Crystal	Symmetry	Functional	Result
PtMo₂WN	P4/mmm	r2SCAN meta-GGA	number of 5d electrons per tungsten atom in filled states 4.7; occupied W 5d band center relative to the Fermi level -3.19 eV; number of 4d electrons per molybdenum atom in filled states 5.0; occupied Mo 4d band center relative to the Fermi level -2.94 eV; number of 5d electrons per platinum atom in filled states 8.8; occupied Pt 5d band center relative to the Fermi level -3.96 eV
fluorite-type plumbous fluoride	-	r2SCAN meta-GGA	number of 6s electrons per lead atom in filled states 1.9; centre of gravity of the occupied Pb 6s states with respect to the top of the valence band -4.29 eV; number of 6p electrons per lead atom in filled states 0.7; centre of gravity of the occupied Pb 6p states with respect to the top of the valence band -3.21 eV; number of 2p electrons per fluorine atom in filled states 5.6; centre of gravity of the occupied F 2p states with respect to the top of the valence band -2.51 eV
C3H12B5NO10	P-1	r²SCAN+rVV10	number of 2p electrons per carbon atom in filled states 3.0; centre of gravity of the occupied C 2p states with respect to the top of the valence band -2.90 eV; number of 1s electrons per hydrogen atom in filled states 0.6; centre of gravity of the occupied H 1s states with respect to the top of the valence band -5.39 eV; number of 2p electrons per boron atom in filled states 1.1; centre of gravity of the occupied B 2p states with respect to the top of the valence band -4.55 eV
Co₈V	I4/mmm	r2SCAN meta-GGA	number of 3d electrons per vanadium atom in filled states 3.9; occupied V 3d band center relative to the Fermi level -2.80 eV; number of 3d electrons per cobalt atom in filled states 7.8; occupied Co 3d band center relative to the Fermi level -2.94 eV
Ce2Ni3Si5	Ibam	r2SCAN meta-GGA	number of 3p electrons per silicon atom in filled states 2.8; occupied Si 3p band center relative to the Fermi level -3.89 eV
Ta2NiB2	Immm	r2SCAN meta-GGA	number of 5d electrons per tantalum atom in filled states 4.0; occupied Ta 5d band center relative to the Fermi level -3.02 eV; number of 3d electrons per nickel atom in filled states 8.7; occupied Ni 3d band center relative to the Fermi level -2.75 eV; number of 2p electrons per boron atom in filled states 2.6; occupied B 2p band center relative to the Fermi level -4.20 eV
V₂PaTl₃Se₆	C2/m	r²SCAN+rVV10	number of 3d electrons per vanadium atom in filled states 3.7; centre of gravity of the occupied V 3d states with respect to the top of the valence band -1.00 eV; number of 4p electrons per selenium atom in filled states 4.5; centre of gravity of the occupied Se 4p states with respect to the top of the valence band -2.93 eV
NbV2W	P4/mmm	r2SCAN meta-GGA	number of 4d electrons per niobium atom in filled states 4.4; occupied Nb 4d band center relative to the Fermi level -1.84 eV; number of 3d electrons per vanadium atom in filled states 3.9; occupied V 3d band center relative to the Fermi level -1.47 eV; number of 5d electrons per tungsten atom in filled states 5.0; occupied W 5d band center relative to the Fermi level -2.18 eV